Simulation summary

According to GLLB-SC, BaSrSn [F-43m] has a directionally averaged hole effective mass (harmonic mean) of 0.653 mₑ.